Simulation summary

monoclinic KPuCl5 [C2/c] by r2SCAN+rVV10 => Pu–Cl nearest-neighbor distance 2.54 Å, K–Cl nearest-neighbor distance 3.11 Å
rhombohedral Sc4RuIr2Sn [R-3m] by r2SCAN => Sc–Ru nearest-neighbor distance 2.69 Å, Sc–Ir nearest-neighbor distance 2.74 Å, Sc–Sn nearest-neighbor distance 2.91 Å
orthorhombic Tl2PuI2Br4 [Immm] by r2SCAN+rVV10 => Pu–Br nearest-neighbor distance 2.73 Å, Pu–I nearest-neighbor distance 3.00 Å, Tl–Br nearest-neighbor distance 3.44 Å
orthorhombic CsTiI2Cl [Cmcm] by r2SCAN+U+rVV10 => Ti–Cl nearest-neighbor distance 2.52 Å, Ti–I nearest-neighbor distance 2.94 Å, Cs–I nearest-neighbor distance 3.85 Å
trigonal Li2Pb2WO6 [P-3] by r2SCAN+rVV10 => W–O nearest-neighbor distance 1.92 Å, Li–O nearest-neighbor distance 1.93 Å, Pb–O nearest-neighbor distance 2.20 Å
ScZr6In [P4/mmm] by r2SCAN => Sc–Zr nearest-neighbor distance 3.18 Å, Zr–In nearest-neighbor distance 3.18 Å, nearest-neighbour spacing d(Zr–Zr) 3.18 Å
orthorhombic Na2NiFeF7 [Imma] by r2SCAN+U => Fe–F nearest-neighbor distance 1.93 Å, Ni–F nearest-neighbor distance 1.96 Å, Na–F nearest-neighbor distance 2.21 Å
cubic Ni3AuN [Pm-3m] by r2SCAN => Ni–N nearest-neighbor distance 1.90 Å, Ni–Au nearest-neighbor distance 2.69 Å